Calculated properties

r2SCAN run on diamond (C), silver on a lattice site, spin magnetic moments of 2 and 3 μB in charge states +1 and 0, respectively (remark: the spin is unsure; such values missed their lab check) finished: 0 K emission peak width (FWHM) for capture of a CBM electron by the +1 charge state = 0.16 eV, 0 K emission peak width (FWHM) for capture of a VBM hole by the 0 charge state = 0.17 eV